DFT results

formula & space group & method & n(Cr 3d) per atom summed over filled states & DOS-weighted average of E − EF over occupied Cr 3d states [eV] & n(Mn 3d) per atom summed over filled states & DOS-weighted average of E − EF over occupied Mn 3d states [eV] & n(Zn 3d) per atom summed over filled states & DOS-weighted average of E − EF over occupied Zn 3d states [eV] \\
\hline
CrMnZn & Imm2 & r2SCAN & 5.2 & -2.38 & 5.6 & -3.33 & 9.9 & -7.63 \\